Simulation summary

Task: estimate the PBEsol on rescaled r2SCAN geometries result for an extra Cl atom in amorphous Ta4N5 (in one cell, at the most stable site, with nearby atoms Ta 2.38, Ta 2.45, Ta 2.48, N 2.68 Å away, without zero-point energy) (remark: not checked against measurements; a most stable site has a host atom moved to another place, and a lower one may have been missed; a learned potential made the glass).
Answer: solution energy per atom at the most stable site relative to Cl<sub>2</sub> gas -0.75 eV

Q: What does r2SCAN give for an extra F atom in amorphous Ti35Al15N50 (in one cell, at the most stable site, with nearby atoms Al 1.84, Ti 2.15, Ti 2.35, Ti 2.47 Å away, without zero-point energy) (remark: not checked against measurements; a learned potential made the glass)?
A: The solution energy per atom at the most stable site relative to F<sub>2</sub> gas is -5.12 eV.

Task: estimate the r2SCAN result for an excess oxygen atom in a-TaC (mean over cells, without zero-point energy) (remark: not checked against measurements; the glass itself settled at a site, which makes this unsure; a most stable site has a host atom moved to another place, and a lower one may have been missed; a learned potential made the glass).
Answer: dissolution energy per atom from gaseous triplet O<sub>2</sub> at the most stable site -3.95 eV

Task: estimate the PBEsol on rescaled r2SCAN geometries result for an extra O atom in amorphous TiSi (in one cell, at the most stable site, with nearby atoms Ti 1.92, Ti 1.97, Ti 2.04, Ti 2.05 Å away, without zero-point energy) (remark: not checked against measurements; a most stable site has a host atom moved to another place, and a lower one may have been missed; a learned potential made the glass).
Answer: dissolution energy per atom from gaseous triplet O<sub>2</sub> at the most stable site -3.91 eV

Q: What does RPBE on rescaled r2SCAN geometries give for an excess fluorine atom in a-Ta<sub>2</sub>N (in one cell, at the most stable site, with nearby atoms Ta 2.21, Ta 2.32, Ta 2.71, Ta 2.78 Å away, without zero-point energy) (remark: not checked against measurements; a most stable site has a host atom moved to another place, and a lower one may have been missed; a learned potential made the glass)?
A: The solution energy per atom at the most stable site relative to F<sub>2</sub> gas is -3.26 eV.

Q: What does PBEsol on rescaled r2SCAN geometries give for an excess nitrogen atom in a-WSi<sub>2</sub> (in one cell, at the most stable site, with nearby atoms Si 1.72, Si 1.74, Si 1.76 Å away, without zero-point energy) (remark: not checked against measurements; a learned potential made the glass)?
A: The solution energy per atom at the most stable site relative to N<sub>2</sub> gas is -1.00 eV.

Q: What does PBEsol on rescaled r2SCAN geometries give for an excess hydrogen atom in a-Ta<sub>50</sub>N<sub>32</sub>O<sub>18</sub> (in one cell, at the most stable site, with nearby atoms Ta 1.93, Ta 2.01, Ta 2.07 Å away, without zero-point energy) (remark: not checked against measurements; a learned potential made the glass)?
A: The solution energy per atom at the most stable site relative to H<sub>2</sub> gas is -0.74 eV.

Q: What does PBEsol on rescaled r2SCAN geometries give for an excess oxygen atom in a-Al<sub>60</sub>Ti<sub>40</sub> (in one cell, at the most stable site, with nearby atoms Ti 1.96, Ti 1.96, Ti 1.98, Ti 1.99 Å away, without zero-point energy) (remark: not checked against measurements; a learned potential made the glass)?
A: The dissolution energy per atom from gaseous triplet O<sub>2</sub> at the most stable site is -4.74 eV.